DFT results

With r2SCAN+rVV10, we obtain for Fd-3m Ge(110) on I-42d ZnSiAs2(110) (remark: not checked against measurements) a VBM of the film relative to the substrate of 0.72 eV and a CBM of the film relative to the substrate of -0.24 eV.

Calculations on NbAs(101) on a CaNb2O4(010) substrate with r2SCAN+rVV10 yield a minimum atom–atom distance between film and substrate of 2.87 Å and an interface dipole of 2.88 eV.

With r2SCAN+rVV10, we obtain for Ag2BaGeS4(001) on a NdPdBi(100) substrate an ideal work of separation (W_sep) of 1.21 J m-2, a minimum atom–atom distance between film and substrate of 2.66 Å and an interface dipole of 0.43 eV.

With r2SCAN+rVV10, we obtain for R3m MoS2(0001) on F-43m CdS(111)A an ideal work of separation (W_sep) of 0.36 J m-2, a minimum atom–atom distance between film and substrate of 3.18 Å and an interface dipole of -0.16 eV.

Calculations on Fm-3m SrO(100) on P63/mmc MoTe2(0001) with r2SCAN+rVV10 with HSE06 band edges yield a VBM of the film relative to the substrate of -0.15 eV and a CBM of the film relative to the substrate of 3.42 eV.

With r2SCAN+rVV10, we obtain for P-3m1 NiTe2(0001) on I41/amd TiO2(101) a minimum atom–atom distance between film and substrate of 3.02 Å and an interface dipole of -0.51 eV.

With r2SCAN+rVV10, we obtain for Mo3Si(100) on a MnF2(100) substrate (remark: this method failed a lab check: work of separation) an ideal work of separation (W_sep) of 1.32 J m-2.

With r2SCAN+rVV10 with HSE06 band edges, we obtain for Te2SO7(010) grown on tetragonal GeO2(100) a VBM of the film relative to the substrate of -0.94 eV and a CBM of the film relative to the substrate of 0.13 eV.